First-principles data

With r2SCAN with spin–orbit coupling, we obtain for Cs2CuAuH6 [I4/mmm] a valence-band spin-splitting energy of 0.00 meV, a valence-band spin-splitting coefficient α of 0.00 eV Å, a CB spin splitting of 0.00 meV and a spin-splitting coefficient α for conduction electrons of 0.00 eV Å. Calculations on Li2CN2 [I4/mmm] with r2SCAN with spin–orbit coupling yield a valence-band spin-splitting energy of 0.00 meV, a valence-band spin-splitting coefficient α of 0.00 eV Å, a CB spin splitting of 0.00 meV and a spin-splitting coefficient α for conduction electrons of 0.00 eV Å. Calculations on CuRhS2 [R-3m] with r2SCAN with spin–orbit coupling yield a valence-band spin-splitting energy of 0.00 meV, a valence-band spin-splitting coefficient α of 0.00 eV Å, a CB spin splitting of 0.00 meV and a spin-splitting coefficient α for conduction electrons of 0.00 eV Å. With r2SCAN with spin–orbit coupling, we obtain for SnNSe [P21/c] a valence-band spin-splitting energy of 0.00 meV, a valence-band spin-splitting coefficient α of 0.00 eV Å, a CB spin splitting of 0.00 meV and a spin-splitting coefficient α for conduction electrons of 0.00 eV Å. Calculations on CsRb2Br3 [P-3m1] with r2SCAN with spin–orbit coupling yield a valence-band spin-splitting energy of 0.00 meV, a valence-band spin-splitting coefficient α of 0.00 eV Å, a CB spin splitting of 0.00 meV and a spin-splitting coefficient α for conduction electrons of 0.00 eV Å. Calculations on LiBr·2H2O [P21/c] with r2SCAN with spin–orbit coupling yield a valence-band spin-splitting energy of 0.00 meV, a valence-band spin-splitting coefficient α of 0.00 eV Å, a CB spin splitting of 0.00 meV and a spin-splitting coefficient α for conduction electrons of 0.00 eV Å. Calculations on C12H4B2Br2Cl4 [C2/c] with r2SCAN with spin–orbit coupling yield a valence-band spin-splitting energy of 0.00 meV, a valence-band spin-splitting coefficient α of 0.00 eV Å, a CB spin splitting of 0.00 meV and a spin-splitting coefficient α for conduction electrons of 0.00 eV Å. With r2SCAN with spin–orbit coupling, we obtain for CoNbTe2 [P3m1] a valence-band spin-splitting energy of 89 meV and a CB spin splitting of 57 meV. With r2SCAN with spin–orbit coupling, we obtain for CH4AgClN2S [Pbca] a valence-band spin-splitting energy of 0.00 meV, a valence-band spin-splitting coefficient α of 0.00 eV Å, a CB spin splitting of 0.00 meV and a spin-splitting coefficient α for conduction electrons of 0.00 eV Å. With r2SCAN with spin–orbit coupling, we obtain for SnICl [Pnma] a valence-band spin-splitting energy of 0.00 meV, a valence-band spin-splitting coefficient α of 0.00 eV Å, a CB spin splitting of 0.00 meV and a spin-splitting coefficient α for conduction electrons of 0.00 eV Å. With r2SCAN with spin–orbit coupling, we obtain for FrCl4 [P1] a valence-band spin-splitting energy of 12 meV and a CB spin splitting of 1 meV. With r2SCAN with spin–orbit coupling, we obtain for C4H10CaN2O10 [C2/c] a valence-band spin-splitting energy of 0.00 meV, a valence-band spin-splitting coefficient α of 0.00 eV Å, a CB spin splitting of 0.00 meV and a spin-splitting coefficient α for conduction electrons of 0.00 eV Å. With r2SCAN with spin–orbit coupling, we obtain for C13H9NO2 [P21] a valence-band spin-splitting energy of 0.00 meV and a CB spin splitting of 0.00 meV. Calculations on CdI2-type SnSe2 with r2SCAN with spin–orbit coupling yield a valence-band spin-splitting energy of 0.00 meV, a valence-band spin-splitting coefficient α of 0.00 eV Å, a CB spin splitting of 0.00 meV and a spin-splitting coefficient α for conduction electrons of 0.00 eV Å. With r2SCAN with spin–orbit coupling, we obtain for In2S3 [C2/m] a valence-band spin-splitting energy of 0.00 meV, a valence-band spin-splitting coefficient α of 0.00 eV Å, a CB spin splitting of 0.00 meV and a spin-splitting coefficient α for conduction electrons of 0.00 eV Å. With r2SCAN with spin–orbit coupling, we obtain for C12H15N3S [P-1] a valence-band spin-splitting energy of 0.00 meV, a valence-band spin-splitting coefficient α of 0.00 eV Å, a CB spin splitting of 0.00 meV and a spin-splitting coefficient α for conduction electrons of 0.00 eV Å.